Calculated properties

[r2SCAN] Ge3 La3 Li1 (Cmcm, no. 63): shear modulus μ = 31 GPa, modulus of elasticity in tension = 79 GPa
[r2SCAN] CaLaMnNbO6 (Pc), (010) surface: valence band maximum below the vacuum level = 4.46 eV
[RPBE] (12-31) Ni12 P7 Sc2 surface (P-6, no. 174) (remark: on the Ni2P3 side of (12−31), nearest to Ni): RPBE activation energy for H2 dissociation from the gas phase = 0.17 eV
[r2SCAN+rVV10] (11-21) Rh3 Sr1 Zn2 surface (P6/mmm, no. 191): workfunction = 4.02 eV
[r2SCAN+rVV10] AlB2-type ZrB2 (P6/mmm), (10-11) surface: surface energy γ = 3.23 J/m^2
[r2SCAN+U] (10-14) O3-NaCrO2 surface (R-3m, no. 166): surface energy γ = 1.07 J/m^2
[r2SCAN+rVV10] F4 Nb1 (I4/mmm, no. 139): ΔHf = -3.27 eV atom⁻¹
[HSE06] SiAsS (Pnna): calculated smallest valence-to-conduction band separation at the same k-point = 3.22 eV, calculated electronic band gap Eg with SOC included = 2.98 eV